Calculated properties

wurtzite GaN (P63mc), Be on Ga's site next to a vacancy of N, charge +1, spin 1/2, about C3v symmetry, nucleus: N with 4 Ga at 1.90 to 1.98 Å, 1.9 Å from the atom with the most spin, mean of 6 alike
functional: r2SCAN on HSE06 geometries
remark: this charge is never the stable one
¹⁴N quadrupole coupling constant e²qQ/h: 0.63 MHz
net spin within the atom's Voronoi cell: 0.026 electrons

2H-aluminum nitride, B-Mg pair (BAl–MgAl), charge 0, spin 1/2, about Cs symmetry, nucleus: N with 1 B at 1.47 Å, 2 Al at 1.90 to 1.91 Å and 1 Mg at 2.12 Å, 3.26 Å from the atom with the most spin
functional: HSE
remark: the sign means little, as η is near 1
¹⁴N quadrupole coupling constant e²qQ/h: 1.01 MHz
EFG asymmetry parameter η: 0.95